Simulation summary

| crystal | symmetry | observed | theory | optical dielectric constant calculated with r2SCAN |
|---|---|---|---|---|
| O3-LiCoO2 | - | - | DFT (r2SCAN) | 6.00 |
| Sc10TaNb9O40 | C2 | - | DFT (r2SCAN) | 5.16 |
| SrCdO2 | R-3m | - | DFT (r2SCAN) | 4.35 |
| AlSF | I-4m2 | - | DFT (r2SCAN) | 3.50 |
| KSrBiTeO6 | P-1 | - | DFT (r2SCAN) | 4.66 |
| ScAlO3 | R3m | - | DFT (r2SCAN) | 3.75 |
| Mg2GaNbO6 | R3 | - | DFT (r2SCAN) | 3.95 |
| brannerite-type MgV2O6 | C2/m | - | DFT (r2SCAN) | 4.67 |
| α-PbO2-type SnO2 | Pbcn | SnO2 (P42/mnm): electronic permittivity 4.1 (approximate value) | DFT (r2SCAN) | 4.21 |
| ordered InSe0.25S0.75 | Cc | - | DFT (r2SCAN) | 8.58 |
| Bi4Au2O9 | P-421c | - | DFT (r2SCAN) | 6.46 |
| GaSiTe | R-3m | - | DFT (r2SCAN) | 9.37 |
| Pb3W2O9 | R-3m | - | DFT (r2SCAN) | 6.56 |
| SrMg2P2 | P-3m1 | - | DFT (r2SCAN) | 6.81 |
| Na2S3 | Cmc21 | - | DFT (r2SCAN) | 4.96 |
| KNaCu6S4 | Cm | - | DFT (r2SCAN) | 7.76 |
| Sc2O3 | C2/m | Sc2O3 (Ia-3): electronic permittivity 3.96 (square of refractive index) | DFT (r2SCAN) | 4.28 |
| Li2SiO3 | Cmc21 | - | DFT (r2SCAN) | 2.56 |
| ZnGa2GeN4 | Pmc21 | - | DFT (r2SCAN) | 5.52 |
| NaSiB3 | R-3m | - | DFT (r2SCAN) | 7.18 |
| RaSnF6 | R-3 | - | DFT (r2SCAN) | 2.32 |
| YAgO2 | R-3m | - | DFT (r2SCAN) | 4.60 |
| K2BeSe2 | Ibam | - | DFT (r2SCAN) | 3.80 |
| SiC | Pnnm | SiC (phase not stated): electronic permittivity 6.7 (table mostly at 300 K) | DFT (r2SCAN) | 6.56 |
| GaPSe2S2 | C2 | - | DFT (r2SCAN) | 5.99 |
| Ga8Te7Se5 | P1 | - | DFT (r2SCAN) | 9.29 |
| AgVO3 | R3c | - | DFT (r2SCAN) | 7.19 |
| RaHfO3 | Pm-3m | - | DFT (r2SCAN) | 4.40 |
| CsTl3Sn4S6 | P-1 | - | DFT (r2SCAN) | 8.33 |
| Tl2SiS4 | P-1 | - | DFT (r2SCAN) | 5.95 |
| Li2PbTeO6 | R3 | - | DFT (r2SCAN) | 4.76 |
| K3V5O14 | P31m | - | DFT (r2SCAN) | 4.10 |